First-principles data

| Compound | Symmetry | Theory | Result |
|---|---|---|---|
| ScCoSi2 | Immm | DFT-r2SCAN | mean Bader charge on scandium atoms 1.58 e; mean Bader charge on cobalt atoms -1.19 e; mean Bader charge on silicon atoms -0.19 e |
| ZnMnO2 | Pna21 | r²SCAN+U | mean Bader charge on zinc atoms 1.28 e; mean Bader charge on manganese atoms 1.45 e; mean Bader charge on oxygen atoms -1.36 e |